1. Ge(001)-(2×1), bare except at the reaction site, reaction Si2H5* → SiH2* + SiH3* (decomposition of an adsorbed fragment; the group's SiH3 moves to a surface Ge atom that is three or more bonds from its site, and its Si atom bonds to a surface Ge atom that is two bonds from its site) at the two atoms of one dimer (Ge-Si2H5 and Ge-H), A = 2.56 nm² per surface cell: r2SCAN+rVV10 (remark: this method missed its lab check on barriers; a higher saddle may lie on the way; a lower path may exist; a state with two lone dangling bonds may have a lower, spin-polarized form; other bonds change too; the reference surface relaxed to a lower form) energy barrier 2.17 eV, barrier for the reverse reaction 2.05 eV
2. amorphous In-Ga-Zn oxide (In:Ga:Zn = 1:4:1), O atom (bonded to 3 Ga at 1.86 to 2.07 Å), defect-free, quenched sample 5: r2SCAN with semicore states (remark: such values missed their lab check; a learned potential made the glass) C_Q(¹⁷O) 5.17 MHz
3. a-InGaZnO4 with 6.9 surface OH sites per nm², band of the O-H stretch of hydrogen-bonded OH bonded to two Zn (one mode per cell) at the reacting site after the step O-H* + Si(OEt)4 → O-Si(OEt)3* + EtOH, in-plane cell area of 1.2 nm²: rev-vdW-DF2 (remark: one small patch, and a learned potential made the glass; the product may have lower forms) average length of the stretching bonds 0.986 angstrom
4. a Si vacancy near the interface of SiO2 on Si(111), 0.7 Å into the Si from interface 2, at a site bonded to 1 O + 3 Si: HSE06 (remark: one site in one model; the defect moves or rebonds away from this site) net spin magnetic moment in charge state +2 0.00 μ_B, shortest O-Si distance across the vacancy in charge state +2 1.71 angstrom
5. a-SiO2 with 4.1 surface OH sites per nm², band of the O-C stretch of CH3 bonded to O (mixed with the Si-O stretch of O bonded to Hf and Si; the 3rd highest in wavenumber of 3 such; 2 modes per cell) at the reacting site before the step O-H* + O-Hf(OMe)3* → (O)2Hf(OMe)2* + MeOH (earlier: Hf(OMe)4 monomer binds at O-H and loses OMe as MeOH), in-plane cell area of 1.5 nm²: r2SCAN+rVV10 (remark: not checked against measurements; one small patch, and a learned potential made the glass) per-cell infrared absorption intensity for light polarized normal to the surface 350 km/mol
6. bare Ta(110) surface, ordered monolayer of the carboxylic acid C13H10O2 (R-COOH → RCOO* + ½ H2, R = biphenyl-4-yl), 3.72 molecules per square nanometre, with 2 in the computational cell: rev-vdW-DF2 (remark: not checked against measurements; a carboxylate has bent over, and binds through its carbon too) reaction energy per molecule relative to the uncoated surface and gas-phase molecules (negative = favorable) -4.01 eV, energy change per unit area on reaction of the gas with the uncoated surface (negative if energy is released) -14.9 eV/nm²
7. 4-layer GaS with AbbA BccB CbbC BaaB stacking, stacking notation starts at the bottom, capitals mark anions: rev-vdW-DF2 (remark: not checked against measurements) valence-band maximum (VBM) vs. vacuum above the slab -5.932 eV, CB edge position vs. top vacuum level -4.190 eV
8. monoclinic ZrO2 (P21/c), Cd on Zr's site, charge -1, spin 1/2, about C1 symmetry, nucleus: Zr with 7 O at 2.10 to 2.17 Å, 2.1 Å from the atom with the most spin: PBEsol on HSE06 geometries (remark: this charge is never the stable one; the isotropic part is numerically unsure by about 3 MHz; the isotropic part lacks core polarization) isotropic ⁹¹Zr HFCC 10.1 MHz
9. aqueous-phase Si–Si bond scission by water (aided by NH3) in the SiF3-SiH3 cluster model of Si, associative pathway, 3 additional explicit waters, etchant concentration 1 mol/L: LC-ωPBE-D3(BJ)/SMD//B3LYP-D4 (remark: this method missed its lab check; the change with temperature is unreliable) log₁₀(k_TST/s⁻¹) per bond (80 °C, [etchant] = 1 M) -0.5
10. gaseous Ga2(C7H17N2O)2(Me)4 in the saturated vapor over solid Ga2(C7H17N2O)2(Me)4 (C7H17N2O has SMILES CN(C)CC([O-])CN(C)C), molecular crystal in P-1, 1 formula unit in the primitive cell, hypothetical structure modelled on the In analogue, disorder replaced by one ordered configuration: r2SCAN-D4//rev-vdW-DF2 (remark: the same calculation in rev-vdW-DF2 missed its lab check on differences between like compounds; melting and decomposition are ignored; this method overstates metal-organics' vapor pressures, on average over tenfold) mole fraction at the temperature giving a vapor pressure of 1 Torr 0.017
11. gas-phase insertion reaction of SiF2 with Sn(CH3)4 giving Sn(SiF2CH3)(CH3)3: ωB97X-D3(BJ) change in entropy from reactants to products at 298 K and 1 bar -147.8 J/(mol K), change in zero-point energy on reaction 8.4 kJ/mol
12. alpha-Al2O3 (R-3c), nearest-neighbor La_Al–Ga_Al pair, charge -1, spin 1/2, about C1 symmetry, nucleus: O with 3 Al at 1.81 to 1.92 Å and 1 Ga at 1.98 Å, 1.98 Å from the atom with the most spin: PBEsol on HSE06 geometries (remark: this charge is never the stable one) ¹⁷O hyperfine coupling (A_xx + A_yy + A_zz)/3 -150 MHz, ¹⁷O anisotropic HFCC A_aniso (A∥ = A_iso + 2A_aniso) -15.8 MHz, electric quadrupole interaction constant eQV_zz/h of O-17 1.79 MHz, site spin magnetisation (Voronoi-cell integration) 0.108 electrons
13. HfZrO4 (Pc), nearest-neighbor Si_Hf–N_O pair, polar orthorhombic phase, Hf and Zr in alternate (001) planes, charge +2, spin 1/2, on the O site with 2 Hf and 2 Zr at a mean 2.19 Å, about C1 symmetry, nucleus: Si with 3 O at 1.64 to 1.66 Å and 1 N at 1.81 Å, part of the defect, 1.81 Å from the atom with the most spin: r2SCAN on HSE06 geometries site spin magnetisation (Voronoi-cell integration) -0.003 electrons
14. a single Sn adatom on Cu(110): transition-state theory on RPBE with r2SCAN+rVV10's prefactor (remark: the same calculation in r2SCAN+rVV10 missed its lab check on barriers) single-path hopping rate in the second most favorable direction at 25 °C 1.9e-06 s⁻¹, single-path hopping rate in the second most favorable direction at 100 °C 0.0082 s⁻¹, single-path hopping rate in the second most favorable direction at 250 °C 110 s⁻¹, single-path hopping rate in the second most favorable direction at 400 °C 22000 s⁻¹
15. β-Si3N4(0001) with 6.0 OH and 6.0 NH per nm², N atom (in C8H25N4Ti; bonded to H, 2 C and Ti; donating an H bond to O) of reacted Ti(NMe2)4 (turned into C8H25N4Ti (with H from the slab, on O)), coverage 0.67 per nm²: PBEsol ΔSCF on r2SCAN+rVV10 geometries (remark: its lab check passed, but had no case like this; the surface is metastable, as it has a lower form; other products may be lower) N 1s binding energy (referenced to the vacuum level of the adsorbate-free surface, calibrated to one measured line) 405.64 eV, ΔBE(N 1s) vs. the substrate peak 2.72 eV
16. the second transition state in the aqueous oxidation of the Ga-P bond of Ga(OH)2(H2O)-PH2 (a cluster model of GaP) by H2O2, 4 further explicit waters, etchant at 1 mol/L, multistep oxidation; at this point: 2 H transfers: B3LYP-D4/C-PCM distance between the central Ga and the leaving P 2.364 angstrom, imaginary frequency magnitude 1102 cm^-1
17. gaseous Ta(NEt2), name: (diethylamido)tantalum: G0W0@ωB97X-D3(BJ)//ωB97X-D3(BJ) (remark: not checked against measurements) IE of occupied level 1, numbered from the top with degenerate levels merged 6.3 eV, IE of occupied level 2, numbered from the top with degenerate levels merged 6.4 eV, IE of occupied level 3, numbered from the top with degenerate levels merged 6.7 eV, IE of occupied level 4, numbered from the top with degenerate levels merged 7.2 eV, IE of occupied level 5, numbered from the top with degenerate levels merged 9.0 eV, IE of occupied level 6, numbered from the top with degenerate levels merged 11.4 eV
18. first transition state in the aqueous oxidation of the Si-H bond of Si(OSiH3)2(SiH3)-H (a cluster model of silicon's native oxide) by H2O2 with NH3, 3 further explicit waters, etchant at 1 mol/L, its parts already together, multistep oxidation; at this point: Si-O forms and H transfer: B3LYP-D4/C-PCM distance between the central Si and the leaving H 1.474 angstrom, imaginary frequency magnitude 800 cm^-1, length of the partially formed Si-O bond 2.652 angstrom, attack angle relative to the bond to the leaving group 72 deg
19. amorphous GeSe, reaction Ge-Se + NH3 → Ge-NH2 + H-Se of one molecule with one Ge-Se bond, at one 2.4 Å bond picked as typical, with the attacked Ge bonded to 4 Se, and the leaving Se to 2 Ge at an angle of 98° to the bond, at the transition state: r2SCAN+rVV10 (remark: a learned potential made the glass; a higher saddle may lie on the way) q_Bader(attacked Ge) 1.24 e, Bader charge of the leaving selenium -0.32 e, AIM charge on the nitrogen atom from the reactant molecule -1.33 e, net atomic charge of the transferred H from Bader analysis 0.07 e
20. β-Ga2O3 (C2/m), Se on O's site, charge +1, spin 1/2, on the O site with 3 Ga at a mean 1.91 Å, about C1 symmetry, nucleus: O with 3 Ga at 1.88 to 2.03 Å, 2.56 Å from the atom with the most spin: DD-PBE0 on HSE06 geometries (remark: this charge is never the stable one) ¹⁷O hyperfine coupling (A_xx + A_yy + A_zz)/3 -80.4 MHz, ¹⁷O anisotropic HFCC A_aniso (A∥ = A_iso + 2A_aniso) -35.2 MHz, electric quadrupole interaction constant eQV_zz/h of O-17 3.94 MHz, site spin magnetisation (Voronoi-cell integration) 0.214 electrons
21. aqueous oxidation of the Si-Si bond of Si(OSiH3)(SiH3)2-SiH3 (a cluster model of silicon under its native oxide) by HO2⁻, 3 additional explicit water molecules, 1 M etchant, stepwise oxidation: ωB97M-V/SMD//B3LYP-D4 (remark: this method missed its lab check) ΔG‡ component at 25 °C from the electronic energy in vacuum 21.6 kJ/mol, continuum solvation contribution to the Gibbs energy of activation at 25 °C -0.3 kJ/mol, zero-point component ΔE_ZPE of the Gibbs activation energy at 25 °C -3.3 kJ/mol, ΔH_therm contribution to ΔG‡(25 °C) -1.5 kJ/mol, contribution of the entropy of activation to ΔG‡ at 25 °C (−TΔS‡) 4.3 kJ/mol
22. TiSi2(001) (Strukturbericht C54, clean surface), surface Ti atom (bonded to 7 Si, and to F of the adsorbate; level with the adsorbate-free surface's top heavy atom) beside reacted SF4 (split into S (on Si and Ti), 3 × F (on Ti) and F (on Si and Ti)), surface coverage 0.64 nm⁻²: r2SCAN ΔSCF on r2SCAN+rVV10 geometries (remark: its lab check passed, but had no case like this; the thin slab distorts; the surface is metastable, as it has a lower form; other products may be lower) ΔBE(Ti 2p3/2) vs. the substrate peak 0.52 eV, Ti 2p3/2 XPS shift due to initial-state effects, measured from the substrate's own peak 0.93 eV, Ti 2p3/2 core-level shift from the substrate line (final-state part only) -0.41 eV
23. cubic diamond (C), nearest-neighbor Mg_C–As_C pair, charge 0, spin 1/2, about C3v symmetry, nucleus: As with 3 C at 1.83 to 1.84 Å and 1 Mg at 2.19 Å, part of the defect and with the most spin: r2SCAN on HSE06 geometries C_Q(⁷⁵As) -98.5 MHz, site spin magnetisation (Voronoi-cell integration) 0.237 electrons
24. cubic KTaO3 (Pm-3m), cubic perovskite-type, shear loading on the (001)[110] system, other σ_ij = 0: RPBE (remark: past the first instability in r2SCAN) true shear stress τ at γ = 7% 6.84 GPa, true shear stress τ at γ = 10.5% 10.3 GPa, true shear stress τ at γ = 14% 13.8 GPa, true shear stress τ at γ = 17.5% 17.4 GPa, true shear stress τ at γ = 21% 21.0 GPa, true shear stress τ at γ = 24.5% 24.5 GPa
25. 4H-SiC, nearest-neighbor Cl_C–B_C pair, 4H polytype, charge +1, spin 1/2, on the hexagonal site of C and the quasi-cubic site of C, about Cs symmetry, nucleus: C with 4 Si at 1.88 to 1.89 Å, 4.36 Å from the atom with the most spin, mean of 2 alike: r2SCAN on HSE06 geometries site spin magnetisation (Voronoi-cell integration) 0.015 electrons
26. HfO2 (Pca21), Ti on Hf's site, charge +1, spin 1/2, about C1 symmetry, nucleus: Hf with 7 O at 2.09 to 2.23 Å, 2.13 Å from the atom with the most spin: DD-PBE0 on HSE06 geometries (remark: hardly checked against measurements for such a metal; a lower, rearranged state exists; the electron may be partly the host's own; the isotropic part lacks core polarization) isotropic component of the ¹⁷⁷Hf hyperfine tensor -16.0 MHz, dipolar ¹⁷⁷Hf hyperfine coupling constant T (A∥ = a_iso + 2T) -0.51 MHz
27. (Mg, Ti) co-doped layered hexagonal AlN with 16.7% Mg and 16.7% Ti on the cation sites, layers held flat, pinned to the wurtzite polymorph's (0001) surface mesh, biaxial in-plane strain of -3%, cation disorder from a single Al32Mg8Ti8N48 SQS: r2SCAN+rVV10 mean Al charge state from Bader partitioning, positive for electron loss 2.52 e, mean Mg charge state from Bader partitioning, positive for electron loss 1.69 e, mean Ti charge state from Bader partitioning, positive for electron loss 2.02 e, mean N charge state from Bader partitioning, positive for electron loss -2.30 e
28. gas-phase protolysis Ti(N(CH3)2)3Cp + HCOOH → Ti(N(CH3)2)3(HCOO) + CpH: ωB97X-D3(BJ) change in entropy from reactants to products at 298 K and 1 bar 19.9 J/(mol K), change in zero-point energy on reaction -5.4 kJ/mol
29. In0.5Ga0.5As(110) (clean surface), O atom (bonded to Ru, and to Ga and In of the surface) of intact adsorbed RuO4, surface coverage 0.69 nm⁻²: r2SCAN on r2SCAN+rVV10 geometries (remark: the alloy is an ordered stand-in; a bond of the surface opens) Bader charge on O in the ground state -1.03 e
30. Si–Ge bond cleavage in Si(OH)3-Ge(GeH3)3 (a cluster model of SiGe) by HF in aqueous solution, associative pathway, 3 additional explicit waters, etchant concentration 1 mol/L: PBE0-D3(BJ)/SMD//B3LYP-D4 (remark: this method missed its lab check; the change with temperature is unreliable; ωB97M-V's barriers for Ge and SiGe are far above those from measured etch rates) log₁₀(k_TST/s⁻¹) per bond (80 °C, [etchant] = 1 M) 3.7
31. HfF3-NHHf(OH)3 + OH⁻ reaction in water (Hf–N cleavage, cluster model of an oxidized Hf nitride surface), 1 M etchant, +3 explicit H2O, hydrolytic cleavage: PBE0-D3(BJ)/SMD//B3LYP-D4 (remark: this method missed its lab check; includes the metal's uptake of water; the metal may hold too few waters; forms with a further bridge, which can be much lower, were left out) complexation free energy at 25 °C (reactant complex minus separated reactants) -224.8 kJ/mol, Gibbs free energy of activation for Hf–N bond cleavage at 25 °C relative to the separated reactants -144.9 kJ/mol, ΔG_PC relative to isolated reactants (T = 25 °C) -242.0 kJ/mol
32. Ir(CH2CHCH2)(CO)3* dissociation to Ir(CH2CCH2)(CO)3* + H* on O/Ir(111) with 7.4 O atoms/nm², in-plane cell area 1.61 nm²: optB88-vdW//rev-vdW-DF2 (remark: the same calculation in rev-vdW-DF2 missed its lab check on clean surfaces' barriers; a ligand is bound by another atom than usual; an adsorbed state may be short-lived; the barrier may be far too high, as the path may not begin at the reactant's lowest pose) E_a from the adsorbed reactant 0.92 eV